Computed values

Q: What does revTPSS give for ScTi2NiO6 (#146)?
A: The theoretical energy gap is 0.00 eV.

Q: What does r2SCAN give for UOsGa5 (P4/mmm)?
A: The average DOS within approximately ±0.4 eV of the Fermi level is 0.592 states/eV per atom and the largest single-site spin moment (m_max) is 2.181 μB.

Task: estimate the DSH result for BaAl2HfO6 (P4/mmm).
Answer: theoretical energy gap 4.17 eV

Task: estimate the PBEsol result for YRh2Al2 (#139) (on the lattice of YCo2Al2).
Answer: theoretical energy gap 0.00 eV

Q: What does rev-vdW-DF2 give for TaNbW2Se6Te2 (#156)?
A: The average DOS within approximately ±0.4 eV of the Fermi level is 0.533 states/eV per atom.

Q: What does HSE06+D3 give for Hf4SnS7Se3 (P3m1) (+2.4% uniaxial strain along [11-20], other dimensions held)?
A: The avg. NN distance rNN is 2.561 Å, the shortest Se–neighbor distance in the first coordination shell is 2.651 Å and the maximum first-shell Se–neighbour separation r_max is 2.675 Å.

Q: What does HSE06+D3 give for InSb3S2Te4 (#6)?
A: The average volume per atom is 30.2 Å^3/atom.

Q: What does TASK give for Ti2Al5 (#166)?
A: The theoretical energy gap is 0.00 eV.

Q: What does TM give for Ti2CrRu (#225)?
A: The net magnetic moment μ is 0.39 μB/atom.

Task: estimate the vdW-DF3-opt2 result for fcc Ar (at 6 GPa).
Answer: electron band mass 0.45 m_0
In experiments on Ar (solid, Fm-3m) at ambient pressure, the electron mass is 0.45 m_e (from Wannier series of CH3I impurity, impurity exciton spectra).

Q: What does v2-sregTM give for Mn2Ga3 (P-3m1) (-2.4% biaxial strain in the (0001) plane)?
A: The net magnetic moment μ is 0.70 μB/atom.

Q: What does HSE06 give for cubic perovskite AgTaO3 (on the lattice of KTaO3)?
A: The elastic constant C44 is 73.19 GPa, the Poisson's ratio (Voigt–Reuss–Hill average) is 0.288, the longitudinal wave speed cL in a polycrystal is 6.210 km s⁻¹, the transverse elastic wave velocity in the polycrystal is 3.386 km s⁻¹ and the θD from the mean sound velocity is 482.3 K.

Q: What does GLLB-SC give for Ca2ZrSnS6 (#14)?
A: The electron band mass is 0.57 m_0.

Q: What does vdW-DF-cx give for HfTiCr4 (Pmma) (-4.5% uniaxial strain along [100])?
A: The theoretical energy gap is 0.00 eV.

Task: estimate the r2SCAN result for CdTe2O5 (#15) (remark: doubtful).
Answer: hole eff. mass (directional harmonic avg.) 2.171 m_0

Task: estimate the MVS result for SnZrSSe3 (#11).
Answer: electron band mass 0.89 m_0